Compound; Case; Theory; Remark; Relative enthalpy ΔH at 298 K (isolated reactants taken as zero) [kJ mol⁻¹]
reactant complex (RC) for AlCl3 + CH3C(O)OH → Al(CH3C(O)O)Cl2 + HCl (protolysis, gas phase); calculated as a singlet; PBE0-D3(BJ)//ωB97X-D3(BJ); not checked against measurements; -152.5